tetragonal Sr8P5Te (space group I-4) by r²SCAN+rVV10 → field gradient Vzz (Te) 4.96 ×10²¹ V/m², field gradient's asymmetry (Te) 0.00
cubic Sr12Ag6Al (space group Im-3) by r²SCAN → field gradient Vzz (Al) 0.00 ×10²¹ V/m²